Calculated properties

LaY2Rh in Cmcm
functional: r²SCAN
ωp: 2.41 eV
vF,rms: 2.38 ×10⁵ m/s
electrical resistivity times electron MFP: 22.2 ×10⁻¹⁶ Ω m²
lowest plasma frequency ωp: 1.98 eV
ωp,max: 2.80 eV
ρλ along the most favorable axis: 16.8 ×10⁻¹⁶ Ω m²

Y2ZnGa5 in I4mm, no. 107
functional: r²SCAN
ωp: 4.96 eV
vF,rms: 7.90 ×10⁵ m/s
electrical resistivity times electron MFP: 17.0 ×10⁻¹⁶ Ω m²
lowest plasma frequency ωp: 4.86 eV
ωp,max: 5.01 eV
ρλ along the most favorable axis: 16.6 ×10⁻¹⁶ Ω m²

LaRh2Al5 in Immm, no. 71
functional: r²SCAN
ωp: 4.83 eV
vF,rms: 6.29 ×10⁵ m/s
electrical resistivity times electron MFP: 14.0 ×10⁻¹⁶ Ω m²
lowest plasma frequency ωp: 3.65 eV
ωp,max: 5.45 eV
ρλ along the most favorable axis: 10.9 ×10⁻¹⁶ Ω m²

Ba12InC18H4 in C2/m, no. 12
functional: r²SCAN+rVV10
ωp: 0.30 eV
vF,rms: 0.73 ×10⁵ m/s
electrical resistivity times electron MFP: 449 ×10⁻¹⁶ Ω m²
lowest plasma frequency ωp: 0.04 eV
ωp,max: 0.50 eV
ρλ along the most favorable axis: 169 ×10⁻¹⁶ Ω m²

CsCl-type CoSi in Pm-3m
functional: r²SCAN
ωp: 4.88 eV
vF,rms: 5.55 ×10⁵ m/s
electrical resistivity times electron MFP: 17.8 ×10⁻¹⁶ Ω m²
spin polarization of the current: 65 %

La6SnBi in P4/mmm, no. 123
functional: r²SCAN
ωp: 4.08 eV
vF,rms: 4.03 ×10⁵ m/s
electrical resistivity times electron MFP: 12.7 ×10⁻¹⁶ Ω m²
lowest plasma frequency ωp: 3.83 eV
ωp,max: 4.19 eV
ρλ along the most favorable axis: 11.9 ×10⁻¹⁶ Ω m²

La3Pd2Sn3 in Cmcm, no. 63
functional: r²SCAN
ωp: 2.25 eV
vF,rms: 3.63 ×10⁵ m/s
electrical resistivity times electron MFP: 38.0 ×10⁻¹⁶ Ω m²
lowest plasma frequency ωp: 1.62 eV
ωp,max: 2.74 eV
ρλ along the most favorable axis: 28.6 ×10⁻¹⁶ Ω m²

Sr4Ag3Au in Pmm2
functional: r²SCAN
ωp: 4.15 eV
vF,rms: 5.72 ×10⁵ m/s
electrical resistivity times electron MFP: 18.1 ×10⁻¹⁶ Ω m²
lowest plasma frequency ωp: 3.48 eV
ωp,max: 4.88 eV
ρλ along the most favorable axis: 13.8 ×10⁻¹⁶ Ω m²